PBE run on W2MoGe2Si4 in Imm2, (010) surface, 4.9 Å film finished: mean nearest-neighbour (NN) spacing = 2.504 angstrom, film thickness measured between the outermost atomic centers = 3.663 angstrom, shortest nearest-neighbor distance = 2.412 angstrom
LDA run on (111) LiCd surface in Fd-3m, cubic, 11.2 Å slab finished: mean nearest-neighbour (NN) spacing = 2.737 angstrom, film thickness measured between the outermost atomic centers = 10.08 angstrom, shortest nearest-neighbor distance = 2.634 angstrom
PBE run on (0001) covellite CuS surface, 13.7 Å slab finished: mean nearest-neighbour (NN) spacing = 2.226 angstrom, film thickness measured between the outermost atomic centers = 10.98 angstrom, shortest nearest-neighbor distance = 2.193 angstrom
PBE run on (001) FeNi2 surface in I4/mmm, tetragonal, 21.2 Å slab finished: mean nearest-neighbour (NN) spacing = 2.489 angstrom, film thickness measured between the outermost atomic centers = 19.30 angstrom, shortest nearest-neighbor distance = 2.456 angstrom
PBE run on (100) TiNiSi2 surface in Pmn21, orthorhombic, 7.6 Å slab finished: mean nearest-neighbour (NN) spacing = 2.403 angstrom, film thickness measured between the outermost atomic centers = 5.987 angstrom, shortest nearest-neighbor distance = 2.315 angstrom
PBEsol run on ScInN2 in P4/mmm, (110) surface, 11.4 Å film finished: mean nearest-neighbour (NN) spacing = 2.232 angstrom, film thickness measured between the outermost atomic centers = 9.213 angstrom, shortest nearest-neighbor distance = 2.157 angstrom
PBE run on (110) GaP surface, 9.7 Å slab finished: mean nearest-neighbour (NN) spacing = 2.362 angstrom, film thickness measured between the outermost atomic centers = 8.192 angstrom, shortest nearest-neighbor distance = 2.341 angstrom
r²SCAN+D3(BJ) run on 2H-SnS2, 2D sheet, 1L finished: mean nearest-neighbour (NN) spacing = 2.570 angstrom, thickness t measured between outermost atomic centres = 2.931 angstrom, length of lattice vector a = 3.656 angstrom
PBEsol run on (010) Sr2Ge surface in Pnma, orthorhombic, 5.1 Å slab finished: mean nearest-neighbour (NN) spacing = 3.051 angstrom, film thickness measured between the outermost atomic centers = 2.852 angstrom, shortest nearest-neighbor distance = 3.051 angstrom
PBEsol run on (10-10) AuCuSn2 surface in P-3m1, trigonal, 14.7 Å slab finished: mean nearest-neighbour (NN) spacing = 2.641 angstrom, film thickness measured between the outermost atomic centers = 13.08 angstrom, shortest nearest-neighbor distance = 2.593 angstrom
PBE run on WMoSi4, (010) film, about 8 Å thick ({001} on the underlying tetragonal axes), with Ge for the outermost Si finished: mean nearest-neighbour (NN) spacing = 2.624 angstrom, thickness t measured between outermost atomic centres = 6.764 angstrom, substituent–host nearest-neighbor distance in the film = 2.704 angstrom
LDA run on (010) columbite TiO2 surface, 8.1 Å slab finished: mean nearest-neighbour (NN) spacing = 1.829 angstrom, film thickness measured between the outermost atomic centers = 6.968 angstrom, shortest nearest-neighbor distance = 1.791 angstrom